Computed values

* ZnPt2ScLa [I-4m2], -1.5% biaxial strain in the (001) plane: HSE06 hybrid DFT (remark: without LO-TO splitting) maximum zone-center phonon frequency (no LO-TO splitting) 248 cm-1
* Al4BP4Sb [R3m], at 3 GPa: r2SCAN meta-GGA (remark: without LO-TO splitting) maximum zone-center phonon frequency (no LO-TO splitting) 568 cm-1